- RbTlB2Cl8 (#147): r2SCAN+rVV10 in-plane (ab) hole effective mass 3.2 m_0